First-principles data

With HSE06 on r2SCAN geometries, we obtain for an O atom (bonded to 2 In, 1 Ga and 1 Zn; 2.74 Å from the defect) at interstitial H (charge +1; as a hydroxyl; nearest metals Ga at 2.5 Å, In at 2.7 Å, In at 2.8 Å, Ga at 3.1 Å and In at 3.1 Å) in InGaZnO4 in the amorphous state (remark: such values missed their lab check; a learned potential made the glass) an electric quadrupole coupling constant C_Q of the O-17 nucleus of 2.16 MHz.

With HSE06 on r2SCAN geometries, we obtain for an O atom (bonded to 3 In; 2.31 Å from the defect) at interstitial H (charge -1; as H on metal; nearest metals In at 1.8 Å, In at 1.9 Å, In at 2.8 Å, In at 2.9 Å and In at 3.5 Å) in In2O3 in the amorphous state (remark: such values missed their lab check; a learned potential made the glass; usually not the lowest form at this charge) an electric quadrupole coupling constant C_Q of the O-17 nucleus of 5.02 MHz.